Within r2SCAN, an In atom (with a share of the trapped electrons; neighbours O at 2.14, 2.22 and 2.39 Å; nearest metal Ga at 3.22 Å; 4.11 Å from the defect) at interstitial H (charge -1; as a hydroxyl; nearest metals Ga at 2.3 Å, Ga at 2.5 Å, In at 2.7 Å, In at 2.9 Å and Ga at 2.9 Å) in amorphous InGaZnO4 cooled from the melt at 3 K/ps (remark: not checked against measurements; a learned potential made the glass; it may ionize in a larger cell; metals trap two of the electrons, and in HSE06 such forms are almost never as stable as charge +1; includes a lasting rearrangement of the glass; without the cell's charged background, about 0.2 eV higher per unit of positive charge; with the core hole its sign may differ) is found to have an In 1s binding energy shift without final-state effects, relative to the In average in the defect-free film of -0.10 eV and a defect-induced initial-state shift in the In 1s binding energy of the same atom of -0.25 eV.